crystal  space group  system  theory  remark  isotropic part of the nitrogen-14 hyperfine tensor [MHz]  ¹⁴N anisotropic hyperfine constant b (A∥ = a + 2b) [MHz]  ¹⁴N NQCC [MHz]  asymmetry parameter η  site spin magnetisation (Voronoi-cell integration) [electrons]  s-orbital spin population in the atom's PAW sphere [electrons]
wurtzite GaN  P63mc  Mn on Ga's site next to interstitial F, charge +2, spin 1/2, about Cs symmetry, nucleus: N with 1 Mn at 1.56 Å and 1 Ga at 2.03 Å, 1.56 Å from the atom with the most spin  DFT-HSE06  may be spin-contaminated  -25.6  -21.1  4.42  0.04  -0.537  -0.016